Compound, Case, Method, Remark, Highest harmonic LVM wavenumber of the defect in a rigid host [1/cm], QTAIM charge of that F atom [e]
F interstitial in low-density amorphous InGaZnO4 (4.75 g/cm³), "charge: -1, species: fluoride, F neighbors: In 2.16 Å, In 2.24 Å", r2SCAN meta-GGA, a learned potential made the glass, 338, -0.78